elementary step CH<sub>2</sub>CC* + O* → CHCC* + OH* on Ru(0001) | optB88-vdW//rev-vdW-DF2 (remark: not checked against measurements) | energy change of the surface reaction, each species adsorbed on its own 0.76 eV